DFT results

crystal; symmetry; functional; result
CdHg2Te3; Cmc21; DFT (PBEsol); "shear modulus (Hill average) 13.52 GPa; Young's modulus (Hill average) 36.58 GPa; highest zone-centre vibration of the computed cell 149.4 cm⁻¹; energy of mixing from CdTe and HgTe in the P63mc structure 3.597 meV/atom; Poisson's ratio (Hill average) 0.353; longitudinal speed of sound in a polycrystal 2.875 km/s"
tetragonal CsBrF; I4/mmm, no. 139; r2SCAN meta-GGA; "shear modulus (Hill average) 7.90 GPa; Young's modulus (Hill average) 20.98 GPa; elastic constant C11 26.78 GPa; elastic constant C12 14.61 GPa; elastic constant C13 12.66 GPa; elastic constant C33 56.02 GPa"
orthorhombic ordered Ta₀.₇₅Nb₀.₂₅Au₂; Immm, no. 71; PET-OMat-S (machine-learned potential); "shear modulus (Hill average) 65.54 GPa; Young's modulus (Hill average) 175.5 GPa; highest zone-centre vibration of the computed cell 182.4 cm⁻¹; energy of mixing from NbAu2 and TaAu2 in the P6/mmm structure 0.189 meV/atom; Poisson's ratio (Hill average) 0.339; longitudinal speed of sound in a polycrystal 3.917 km/s"
triclinic InGa₃Al₂N₃AsP₂; P1, no. 1; PET-OMat-S (machine-learned potential); "shear modulus (Hill average) 43.06 GPa; Young's modulus (Hill average) 111.3 GPa; highest zone-centre vibration of the computed cell 512.1 cm⁻¹; energy of mixing from Ga4Al2N3AsP2 and In4Al2N3AsP2 in the R3 structure 42.97 meV/atom; Poisson's ratio (Hill average) 0.292; Vickers hardness (empirical estimate) 6.503 GPa"